Task: estimate the r²SCAN+rVV10 result for P3 Pb1 Sn2 (C2/m, monoclinic).
Answer: formation energy per atom -0.01 eV per atom

Task: estimate the PBEsol result for Ge1 Na2 Ni2 Si1 (P4mm, tetragonal).
Answer: formation energy per atom -0.22 eV per atom